Computed values

AgSn<sub>2</sub>TeS<sub>3</sub> (space group R-3m)
functional: r2SCAN and r2SCAN+rVV10
remark: has imaginary modes
ε<sub>∞</sub>: 9.53
index of refraction: 3.09
birefringence: 0.270
below-bandgap Fresnel reflectance: 0.261
α<sub>el</sub>: 31.8 Å³ per formula unit
highest polar longitudinal optical phonon frequency: 315 1/cm

Ba<sub>4</sub>Ag<sub>4</sub>Si<sub>2</sub>Te<sub>9</sub> (space group Pbam)
functional: r2SCAN and r2SCAN+rVV10
ε<sub>∞</sub>: 8.92
ε<sub>0</sub> − ε<sub>∞</sub>: 5.70
index of refraction: 2.99
birefringence: 0.153
below-bandgap Fresnel reflectance: 0.248
α<sub>el</sub>: 104 Å³ per formula unit

Ga<sub>2</sub>Te<sub>2</sub>Se (space group Cc)
functional: HSE06
ε<sub>∞</sub>: 8.07
index of refraction: 2.84
birefringence: 0.138
below-bandgap Fresnel reflectance: 0.230
α<sub>el</sub>: 24.6 Å³ per formula unit

K<sub>3</sub>Pt<sub>2</sub>O<sub>4</sub> (space group Cmcm)
functional: HSE06
ε<sub>∞</sub>: 9.13
index of refraction: 3.02
birefringence: 2.883
below-bandgap Fresnel reflectance: 0.253
α<sub>el</sub>: 28.2 Å³ per formula unit

Cs<sub>2</sub>KTbCl<sub>6</sub> (space group Fm-3m)
functional: HSE06
ε<sub>∞</sub>: 2.49
index of refraction: 1.58
birefringence: 0.000
below-bandgap Fresnel reflectance: 0.050
α<sub>el</sub>: 27.1 Å³ per formula unit

Pr2NiZrO6 (space group P21/c)
functional: HSE06
ε<sub>∞</sub>: 4.42
index of refraction: 2.10
birefringence: 0.043
below-bandgap Fresnel reflectance: 0.126
α<sub>el</sub>: 16.5 Å³ per formula unit

Ba<sub>3</sub>Fe<sub>2</sub>O<sub>6</sub> (space group I4/mmm)
functional: HSE06
ε<sub>∞</sub>: 4.41
index of refraction: 2.10
birefringence: 0.137
below-bandgap Fresnel reflectance: 0.126
α<sub>el</sub>: 21.9 Å³ per formula unit

RbCeSe<sub>2</sub> (space group R-3m)
functional: r2SCAN+rVV10 and HSE06
ε<sub>∞</sub>: 4.71
ε<sub>0</sub> − ε<sub>∞</sub>: 5.96
index of refraction: 2.17
birefringence: 0.253
below-bandgap Fresnel reflectance: 0.136
α<sub>el</sub>: 17.4 Å³ per formula unit

ZrWMoO<sub>8</sub> (space group P3m1)
functional: r2SCAN and r2SCAN+rVV10
ε<sub>∞</sub>: 3.80
ε<sub>0</sub> − ε<sub>∞</sub>: 7.39
index of refraction: 1.95
birefringence: 0.149
below-bandgap Fresnel reflectance: 0.104
α<sub>el</sub>: 19.3 Å³ per formula unit

Ba<sub>2</sub>HfO<sub>2</sub>S<sub>2</sub> (space group I4/mmm)
functional: HSE06
ε<sub>∞</sub>: 4.75
index of refraction: 2.18
birefringence: 0.036
below-bandgap Fresnel reflectance: 0.138
α<sub>el</sub>: 19.5 Å³ per formula unit

SrZnSn(PO<sub>4</sub>)<sub>2</sub> (space group P-1)
functional: r²SCAN
ε<sub>∞</sub>: 3.08
ε<sub>0</sub> − ε<sub>∞</sub>: 6.14
index of refraction: 1.76
birefringence: 0.068
below-bandgap Fresnel reflectance: 0.075
α<sub>el</sub>: 18.3 Å³ per formula unit

Ag2Ga2GeO6 (space group C2/m)
functional: HSE06
ε<sub>∞</sub>: 3.81
index of refraction: 1.95
birefringence: 0.043
below-bandgap Fresnel reflectance: 0.104
α<sub>el</sub>: 16.1 Å³ per formula unit

CrAsO<sub>4</sub> (space group Cmmm)
functional: HSE06
ε<sub>∞</sub>: 4.58
index of refraction: 2.14
birefringence: 0.190
below-bandgap Fresnel reflectance: 0.132
α<sub>el</sub>: 7.42 Å³ per formula unit

SrMo(BO<sub>3</sub>)<sub>2</sub> (space group R-3)
functional: r2SCAN+U and HSE06
ε<sub>∞</sub>: 3.49
ε<sub>0</sub> − ε<sub>∞</sub>: 6.36
index of refraction: 1.87
birefringence: 0.199
below-bandgap Fresnel reflectance: 0.091
α<sub>el</sub>: 12.7 Å³ per formula unit

ZnIn<sub>2</sub>S<sub>4</sub> (space group R3m)
functional: r2SCAN and r2SCAN+rVV10
ε<sub>∞</sub>: 6.87
ε<sub>0</sub> − ε<sub>∞</sub>: 5.09
index of refraction: 2.62
birefringence: 0.120
below-bandgap Fresnel reflectance: 0.200
α<sub>el</sub>: 25.1 Å³ per formula unit
measured: ZnIn2S4 (layered): electronic permittivity = 6 (in the basal plane, 300 K, infrared)

Ca<sub>7</sub>H<sub>12</sub>Cl<sub>2</sub> (space group P-6)
functional: r²SCAN
ε<sub>∞</sub>: 3.93
ε<sub>0</sub> − ε<sub>∞</sub>: 6.29
index of refraction: 1.98
birefringence: 0.025
below-bandgap Fresnel reflectance: 0.108
α<sub>el</sub>: 32.3 Å³ per formula unit

CuNiF<sub>5</sub> (space group P-1)
functional: PBEsol+U
ε<sub>∞</sub>: 6.25
ε<sub>0</sub> − ε<sub>∞</sub>: 2.41
index of refraction: 2.50
birefringence: 1.091
below-bandgap Fresnel reflectance: 0.184
α<sub>el</sub>: 13.4 Å³ per formula unit

CdI2-type SiS<sub>2</sub> (space group P-3m1)
functional: HSE06
ε<sub>∞</sub>: 6.03
index of refraction: 2.46
birefringence: 0.582
below-bandgap Fresnel reflectance: 0.177
α<sub>el</sub>: 8.22 Å³ per formula unit

Mg<sub>2</sub>TeSe (space group R3m)
functional: HSE06
ε<sub>∞</sub>: 4.63
index of refraction: 2.15
birefringence: 0.004
below-bandgap Fresnel reflectance: 0.134
α<sub>el</sub>: 15.5 Å³ per formula unit

half-Heusler VRuSb (space group F-43m)
functional: r²SCAN
ε<sub>∞</sub>: 26.7
ε<sub>0</sub> − ε<sub>∞</sub>: 21.9
index of refraction: 5.17
birefringence: 0.000
below-bandgap Fresnel reflectance: 0.457
α<sub>el</sub>: 11.6 Å³ per formula unit

Ag2AlBO4 (space group I-4)
functional: r²SCAN
ε<sub>∞</sub>: 4.17
ε<sub>0</sub> − ε<sub>∞</sub>: 5.92
index of refraction: 2.04
birefringence: 0.020
below-bandgap Fresnel reflectance: 0.117
α<sub>el</sub>: 10.7 Å³ per formula unit

SeS<sub>2</sub> (space group P1)
functional: HSE06
ε<sub>∞</sub>: 4.77
index of refraction: 2.18
birefringence: 0.378
below-bandgap Fresnel reflectance: 0.138
α<sub>el</sub>: 10.9 Å³ per formula unit

Tl4GeS4 (space group Cc)
functional: r2SCAN and r2SCAN+rVV10
ε<sub>∞</sub>: 7.69
ε<sub>0</sub> − ε<sub>∞</sub>: 20.6
index of refraction: 2.77
birefringence: 0.135
below-bandgap Fresnel reflectance: 0.221
α<sub>el</sub>: 40.5 Å³ per formula unit

LaInF<sub>6</sub> (space group Fm-3m)
functional: r²SCAN
remark: has imaginary modes
ε<sub>∞</sub>: 1.96
ε<sub>0</sub> − ε<sub>∞</sub>: 4.06
index of refraction: 1.40
birefringence: 0.000
below-bandgap Fresnel reflectance: 0.028
α<sub>el</sub>: 9.90 Å³ per formula unit

BaBiO(BO<sub>3</sub>) (space group Pnma)
functional: r²SCAN
ε<sub>∞</sub>: 3.83
ε<sub>0</sub> − ε<sub>∞</sub>: 11.9
index of refraction: 1.96
birefringence: 0.207
below-bandgap Fresnel reflectance: 0.105
α<sub>el</sub>: 12.5 Å³ per formula unit

Al<sub>3</sub>CrS<sub>6</sub> (space group R3)
functional: HSE06
ε<sub>∞</sub>: 6.55
index of refraction: 2.56
birefringence: 0.149
below-bandgap Fresnel reflectance: 0.192
α<sub>el</sub>: 27.4 Å³ per formula unit

LaV<sub>3</sub>O<sub>9</sub> (space group P2<sub>1</sub>/m)
functional: HSE06
ε<sub>∞</sub>: 3.99
index of refraction: 2.00
birefringence: 0.123
below-bandgap Fresnel reflectance: 0.111
α<sub>el</sub>: 20.6 Å³ per formula unit

Mg<sub>3</sub>Ti<sub>2</sub>O<sub>7</sub> (space group Cmc2<sub>1</sub>)
functional: HSE06
ε<sub>∞</sub>: 4.32
index of refraction: 2.08
birefringence: 0.054
below-bandgap Fresnel reflectance: 0.123
α<sub>el</sub>: 15.2 Å³ per formula unit

Ba3Bi2TeO9 (space group P-3c1)
functional: HSE06
ε<sub>∞</sub>: 4.74
index of refraction: 2.18
birefringence: 0.061
below-bandgap Fresnel reflectance: 0.137
α<sub>el</sub>: 32.8 Å³ per formula unit

LiDySe2 (space group R-3m)
functional: HSE06
ε<sub>∞</sub>: 5.98
index of refraction: 2.44
birefringence: 0.203
below-bandgap Fresnel reflectance: 0.176
α<sub>el</sub>: 13.8 Å³ per formula unit

Ba(PF<sub>6</sub>)<sub>2</sub> (space group P1)
functional: HSE06
ε<sub>∞</sub>: 1.92
index of refraction: 1.39
birefringence: 0.013
below-bandgap Fresnel reflectance: 0.026
α<sub>el</sub>: 11.1 Å³ per formula unit

AuIn<sub>5</sub>Se<sub>8</sub> (space group P-42m)
functional: r2SCAN and r2SCAN+rVV10
remark: has imaginary modes
ε<sub>∞</sub>: 8.32
index of refraction: 2.88
birefringence: 0.027
below-bandgap Fresnel reflectance: 0.235
α<sub>el</sub>: 66.3 Å³ per formula unit
highest polar longitudinal optical phonon frequency: 234 1/cm